Computed values

Crystal  System  Theory  Remark  Ec,int from the path's maximum slope, forward direction [MV/cm]  Ec,int from the path's maximum slope, backward direction [MV/cm]
polar orthorhombic (Pca21) ZrO2 with Ga on 6.25% of the cation sites and compensating vacancies on 1.56% of the O sites  (111) film at 0% biaxial strain, one quasi-random Zr30Ga2O63 cell, uniform polarization reversal with oxygen crossing the cation planes, through Pbcm  DFT (LDA)  the same calculation in r2SCAN+rVV10 missed its lab check; real films switch at far lower fields  15.3  14.7
polar o-Hf₀.₅Zr₀.₅O₂ with 12.5% of the cations replaced by Sc and 3.12% of the O sites left vacant as compensation  (001)-oriented film at 0% epitaxial strain, biaxial, one Hf₁₄Zr₁₄Sc₄O₆₂ special quasirandom structure, uniform switching through the Pbcm phase, oxygen ions passing through the cation planes  DFT-PBEsol  the same calculation in r2SCAN+rVV10 missed its lab check; real films switch at far lower fields  18.9  20.1
polar orthorhombic (Pca21) HfO2 with Ca on 3.12% of the cation sites and Ta on 6.25% of the cation sites  stress-free, one quasi-random Hf29Ta2CaO64 cell, uniform polarization reversal with oxygen crossing the cation planes, through Pbcm  r²SCAN+rVV10  this method missed its lab check; real films switch at far lower fields  18.0  18.3
polar orthorhombic (Pca21) HfO2 with Nd on 6.25% of the cation sites and compensating vacancies on 1.56% of the O sites  (111) film at -2% biaxial strain, one quasi-random Hf30Nd2O63 cell, uniform polarization reversal through the tetragonal structure  DFT (LDA)  the same calculation in r2SCAN+rVV10 missed its lab check; real films switch at far lower fields  9.8  7.5
polar orthorhombic (Pca21) Hf0.5Zr0.5O2 with Y on 6.25% of the cation sites and Ta on 6.25% of the cation sites  (001) film at 0% biaxial strain, one quasi-random Hf14Zr14Y2Ta2O64 cell, uniform polarization reversal with the polar and spacer layers swapping roles  DFT (r2SCAN)  the same calculation in r2SCAN+rVV10 missed its lab check; real films switch at far lower fields  12.1  11.1
Hf₀.₅Zr₀.₅O₂:(Zn,W) in the polar Pca2₁ phase, on 3.12% and 3.12% of cation sites respectively  at zero stress, one Hf₁₅Zr₁₅ZnWO₆₄ SQS realization, spatially uniform switching, roles of polar and spacer layers exchanged  DFT (r2SCAN)  the same calculation in r2SCAN+rVV10 missed its lab check; another path to the same state is lower; real films switch at far lower fields  12.1  9.7
ZrO₂:(Si,Ce) in the polar Pca2₁ phase, on 3.12% and 3.12% of cation sites respectively  cell relaxed to zero stress, single Zr₃₀SiCeO₆₄ SQS, all units switched together through Pbcm, oxygen penetrating the cation planes  DFT-PBEsol  the same calculation in r2SCAN+rVV10 missed its lab check; real films switch at far lower fields  15.5  15.8
wurtzite GaN with 33.3% Gd on the cation sublattice  (0001) thin film, in-plane biaxial strain +3%, one Ga₃₂Gd₁₆N₄₈ quasirandom supercell, homogeneous ferroelectric switching along the path through the planar h-BN-like configuration  DFT (r2SCAN)  the same calculation in r2SCAN+rVV10 missed its lab check; real films switch at far lower fields  23.6  24.0
wurtzite-structure AlN with 6.25% cation-site occupancy by zirconium and 2.08% charge-compensating metal-site vacancies  (0001) thin film, in-plane biaxial strain 0%, one Al₄₄Zr₃N₄₈ quasirandom supercell, homogeneous ferroelectric switching along the path through the planar h-BN-like configuration  DFT (r2SCAN)  the same calculation in r2SCAN+rVV10 missed its lab check; real films switch at far lower fields  31.1  31.2
polar orthorhombic (Pca21) HfO2 with Sr on 6.25% of the cation sites and compensating vacancies on 3.12% of the O sites, with the dopants filling adjacent cation planes in turn, normal to the polar phase's c axis  stress-free, Hf30Sr2O62 cell, uniform polarization reversal with the polar and spacer layers swapping roles  DFT-PBEsol  the same calculation in r2SCAN+rVV10 missed its lab check; real films switch at far lower fields  11.7  10.2
Y/Cl co-substituted polar orthorhombic ZrO₂, Y at 6.25% of the cation sublattice and Cl at 3.12% of the anion sublattice  0 GPa, one Zr₃₀Y₂O₆₂Cl₂ quasirandom supercell, spatially uniform +P to −P switching, tetragonal pathway  DFT-PBEsol  the same calculation in r2SCAN+rVV10 missed its lab check; real films switch at far lower fields  12.2  9.4
anion-doped polar o-Hf₀.₅Zr₀.₅O₂ with 3.12% of the anion sites occupied by N and 1.56% of the O sites vacant as charge compensation  uniform switching with polar-spacer interchange, (001) film, ε_biax = 0%, one quasirandom Hf₁₆Zr₁₆O₆₁N₂ cell  DFT-PBEsol  the same calculation in r2SCAN+rVV10 missed its lab check; real films switch at far lower fields  13.0  8.2
Zn-Zr co-doped wurtzite AlN with 8.33% Zn and 8.33% Zr on the cation sites  (0001) thin film, in-plane biaxial strain +3%, one Al₄₀Zn₄Zr₄N₄₈ quasirandom supercell, homogeneous ferroelectric switching along the path through the planar h-BN-like configuration  DFT-PBEsol  the same calculation in r2SCAN+rVV10 missed its lab check; real films switch at far lower fields  15.5  16.0
nonstoichiometric wurtzite-type Zn₀.₆₇Mg₀.₃₃O in which 4.17% of the oxygen positions are left empty and uncompensated  unstressed, one Zn₃₂Mg₁₆O₄₆ SQS, uniform polarity inversion across the flat-layer hexagonal state  DFT (LDA)  the same calculation in r2SCAN+rVV10 missed its lab check; real films switch at far lower fields  11.6  12.1
Mg-Zr co-doped wurtzite AlN with 8.33% Mg and 8.33% Zr on the cation sites  (0001) thin film, in-plane biaxial strain -2%, one Al₄₀Mg₄Zr₄N₄₈ quasirandom supercell, homogeneous ferroelectric switching along the path through the planar h-BN-like configuration  r²SCAN+rVV10  this method missed its lab check; real films switch at far lower fields  38.2  37.8
polar orthorhombic (Pca21) HfO2 with Mg on 6.25% of the cation sites and Ta on 12.5% of the cation sites  stress-free, one quasi-random Hf26Ta4Mg2O64 cell, uniform polarization reversal through the tetragonal structure  DFT (LDA)  the same calculation in r2SCAN+rVV10 missed its lab check; the tetragonal structure is distorted; real films switch at far lower fields  14.7  16.2